First-principles data

a-SiO<sub>2</sub> slab with 4.1 surface OH per nm², reaction O-[C4H12NSi]* + MoO2Br2 → O-MoOBr2(O[C4H12NSi])* at a full inhibitor layer of bis(dimethylamino)dimethylsilane (bound by SiMe2(NMe2)2 + H* → SiC4H12N* + C2H7N; 2.1 per nm²), less one molecule per cell,, 1.45 nm² slab cell, gas phase at 10 Pa; transition-state theory on r²SCAN+rVV10 (remark: not checked against measurements; an unconfirmed saddle; one patch of a glass that a learned potential made; the product can fall back, so it assumes a further step that takes 1 s; the reference layer relaxed to a lower form; the slab has a lower form; with estimated vibrations); log10 of the net rate per site in s⁻¹ at 250 °C, ignoring competing reactions -9.5; log10 of the net rate per site in s⁻¹ at 400 °C, ignoring competing reactions -9.4; log10 of the net rate per site in s⁻¹ at 550 °C, ignoring competing reactions -10.2